AmIO (P4/nmm) | r²SCAN+rVV10 | volume-specific absorption cross-section σ_abs/V of a small sphere in H₂O (400–700 nm): 1.4 μm²/μm³ | volume-specific absorption cross-section σ_abs/V of a small sphere in H₂O (700–1350 nm): 3.3 μm²/μm³
Ti-Mn compound Ti₅Mn (P4/mmm) | r2SCAN | volume-specific absorption cross-section σ_abs/V of a small sphere in H₂O (400–700 nm): 11 μm²/μm³ | volume-specific absorption cross-section σ_abs/V of a small sphere in H₂O (700–1350 nm): 5.7 μm²/μm³